Computed values

zinc-blende GaN in F-43m was studied in PBE, where its bulk elastic modulus equals 170 GPa. Experimentally, GaN (hexagonal, P63mc) has a bulk modulus of 193 GPa (isotropic Voigt average from measured single-crystal stiffnesses).
TiNbRu2 in P4/mmm was studied in MACE-MPA-0 (machine-learned potential), where its bulk elastic modulus equals 221 GPa.
MoTaO4 in Cmmm was studied in MACE-MPA-0 (machine-learned potential), where its bulk elastic modulus equals 218 GPa.
AlIn2N3 in I-4m2 (on the lattice of Ga2AlN3) was studied in PBE, where its bulk elastic modulus equals 326 GPa.
ZnMg5O6 in P4/mmm was studied in MACE-MPA-0 (machine-learned potential), where its bulk elastic modulus equals 152 GPa.
Within r2SCAN+D3(BJ), CuTe in P63/mmc is found to have a bulk elastic modulus of 86 GPa.
Ge2SSe in P4/mmm was studied in PBEsol, where its bulk elastic modulus equals 69 GPa.
Pt3LaB in P6/mmm was studied in PET-OMat-S (machine-learned potential), where its bulk elastic modulus equals 79 GPa.
MoZrCN in P-3m1 was studied in PET-MAD-S 1.6 (machine-learned potential), where its bulk elastic modulus equals 253 GPa.
Within PBE, AuScHg2 in Fm-3m is found to have a bulk elastic modulus of 87 GPa.
Within LDA, B2NP in R3m is found to have a bulk elastic modulus of 227 GPa.
MnFe in Pm-3m was studied in PBE, where its bulk elastic modulus equals 226 GPa.